Computed values

The carbon-copper pair (C_Si–Cu_i) in low quartz (SiO2) (charge 0, spin 1/2, about C2 symmetry, nucleus: O with 1 C at 1.28 Å and 1 Si at 1.67 Å, 2.82 Å from the atom with the most spin, mean of 2 alike) was studied in PBEsol on HSE06 geometries (remark: the sign means little, as η is near 1), where its ¹⁷O CQ equals -7.10 MHz.